DFT-PBE run on Ba₂ZrTiO₆ (space group Fm3̄m, #225) (remark: doubtful: the cell and its end members may not have kept one structure) finished: mixing enthalpy with respect to Pm3̄m BaZrO₃ and Pm3̄m BaTiO₃ = -2.589 meV/atom